Simulation summary

Formula & Space group & System & Functional & Work function φ [eV] & expt. \\
\hline
(0001) Ta9Sn3N4 surface & P6_3/mcm & - & DFT (PBEsol) & 4.69 & - \\
CaCo2Si2 & I4/mmm & (105) surface, no spin & r2SCAN meta-GGA & 3.26 & - \\
Ni3Pd2Ga10 & R-3m & (0001) surface, no spin & r2SCAN meta-GGA & 4.39 & - \\
(10-14) Pt3AgSn6 surface & P-3m1 & - & r2SCAN meta-GGA & 4.31 & - \\
(210) Zr3Si2 surface & P4/mbm & - & r2SCAN meta-GGA & 3.73 & - \\
(10-12) AlB2-type ScB2 surface & - & - & r2SCAN meta-GGA & 3.87 & ScB2 (P6/mmm): work function 2.9 eV (298 K) \\
(100) LuHfN2 surface & I4_1/amd & - & r2SCAN meta-GGA & 1.68 & - \\
(310) CsCl-type NiBe surface & - & spin polarisation off & r2SCAN meta-GGA & 4.38 & - \\
(112) Pt2Si surface & I4/mmm & - & r2SCAN meta-GGA & 5.25 & Pt2Si (I4/mmm): work function 5.6 eV \\
(0001) Ca3Sc2Sn3 surface & P6_3/mcm & - & r2SCAN meta-GGA & 3.08 & - \\
(013) BaNi2P4 surface & Fddd & spin polarisation off & r2SCAN meta-GGA & 3.73 & - \\
CsMo14Bi4 & P4/mmm & (001) surface & r2SCAN meta-GGA & 1.65 & - \\